DFT results

We ran DFT-PBEsol on YCo2Ag in P4/mmm and found that its bulk modulus K is 125 GPa.